compound  case  functional  remark  defect-induced ΔEB(Pt 4f) (initial state, one atom 2.0 Å from the defect center, lower of 2 distinct values there) [eV]  initial-state ΔBE(Pt 4f) due to the defect (single atom, higher ΔBE of 2 site types 2.0 Å from defect center) [eV]  defect-induced initial-state Pt 4f CLS of a single atom at 2.1 Å from the centre of the defect [eV]  defect-induced initial-state Hf 4f CLS of a single atom at 2.4 Å from the centre of the defect [eV]  defect-induced initial-state Hf 4f CLS of a single atom at 2.7 Å from the centre of the defect [eV]  defect-induced initial-state O 1s CLS of a single atom at 3.0 Å from the centre of the defect [eV]
m-HfO2(010) between Pt(111) electrodes  interstitial N (1.2 Å outside the electrode's outer plane; nearest its centre are N at 0.0 Å, Pt at 2.0 Å and Pt at 2.0 Å) in a stack  PBEsol on r2SCAN geometries  atoms' shifts narrowly missed their lab check; one small model of the interface  0.60  0.67  0.56  0.16  0.25  -0.04